Calculated properties

* gaseous FSO3H, name: fluorosulfonic acid: binary-encounter-Bethe (BEB) theory on G0W0 levels//ωB97X-D3(BJ) (remark: not checked against measurements) electron-impact TICS at 200 eV 7.21 Å², electron-impact TICS at 500 eV 4.64 Å², electron-impact TICS at 1000 eV 2.92 Å²